Simulation summary

compound	space group	case	method	result
WMoTe2S2	-	two-dimensional crystal	DFT-PBEsol	mean nearest-neighbour distance 2.518 Å; z_max − z_min of the atomic positions 3.454 Å; unit cell dimension a 3.167 Å; unit-cell edge length b 6.214 Å; average bond length from Te to its 3 closest atoms 2.857 Å; average bond length from S to its 3 closest atoms 2.368 Å
(11-20) Ge2SiC surface	R3m	3.5 Å film	DFT (LDA)	mean nearest-neighbour distance 1.939 Å; slab thickness between the outermost nuclei 2.877 Å; shortest interatomic distance 1.795 Å
SnPtSe4	C2/m	two-dimensional crystal, 2 layers	PBE+D3(BJ)	mean nearest-neighbour distance 2.560 Å; z_max − z_min of the atomic positions 8.540 Å; average interlayer spacing 5.500 Å
(10-10) Mg5ZnO6 surface	P31m	14.9 Å film	DFT-PBE	mean nearest-neighbour distance 1.963 Å; slab thickness between the outermost nuclei 13.26 Å; shortest interatomic distance 1.904 Å